Computed values

Compound  Space group  Theory  Average QTAIM charge of Y [e]  Average QTAIM charge of Pt [e]  Average QTAIM charge of Au [e]
Au₂PtY₃  P4/mmm, #123  r2SCAN  1.74  -1.90  -1.66